Computed values

1. β-Si3N4(10-10) with 4.5 NH2 and 4.5 NH per nm², S atom (in SH; bonded to H, and to Si of the surface; donating an H bond to N) of the adsorbed product of the step NH2* + H2S → SH* + NH3, coverage 0.76 per nm²: HSE06 ΔSCF on r²SCAN+rVV10 geometries (remark: not checked against measurements; the product may have lower forms) S 2p3/2 core-level shift with respect to S bound to 2 H atoms in gaseous H2S -4.10 eV
2. bare h-La2O3(0001), S atom (in C2H5S; bonded to C, and to 3 La of the surface) of reacted EtSH (split into C2H5S (on La) and H (on O)), coverage 0.83 per nm²: PBEsol ΔSCF on r²SCAN+rVV10 geometries (remark: not checked against measurements; other products may be lower; a little less sure, as it converged slowly) ΔEB(S 2p3/2) relative to S bound to H and C in C₂H₅SH(g) -3.34 eV
3. bare monoclinic-phase HfO2 (001) substrate, S atom (bonded to 2 H, and to Hf of the surface; donating an H bond to O) of intact adsorbed H2S, coverage 0.95 per nm²: HSE06 ΔSCF on r²SCAN+rVV10 geometries (remark: not checked against measurements; the surface is metastable, as it has a lower form; at best metastable, as a reacted form is lower) S 2p3/2 core-level shift with respect to S bound to 2 H atoms in gaseous H2S -0.62 eV
4. rutile SnO2(110) bearing terminal and bridging OH at 4.7 and 4.7 nm⁻² respectively, S atom (in CH3O3S; bonded to 3 O and C; accepting an H bond from O) of the adsorbed product of the step OH* + MeSO3H → O3SMe* + H2O, coverage 0.78 per nm²: PBEsol ΔSCF on r²SCAN+rVV10 geometries (remark: not checked against measurements; the product may have lower forms) S 2p3/2 core-level shift relative to S bonded to 3 O and C in gas-phase MeSO3H -1.45 eV
5. α-cristobalite SiO2(101) with 4.9 single silanols per nm², S atom (in Cl3HSW; bonded to H and W) of the adsorbed product of the step O-WCl4* + H2S → O-WCl3(SH)* + HCl (earlier: WCl5 binds at O-H and loses Cl as HCl), coverage 0.61 per nm²: r²SCAN ΔSCF on r²SCAN+rVV10 geometries (remark: not checked against measurements; the product may have lower forms) S 2p3/2 core-level shift with respect to S bound to 2 H atoms in gaseous H2S -1.07 eV, initial-state component of the S 2p3/2 binding energy shift with respect to S coordinated by 2 H atoms in gaseous H2S 1.07 eV, screening contribution to the S 2p3/2 binding energy shift with respect to S bound to 2 H atoms in gaseous H2S -2.14 eV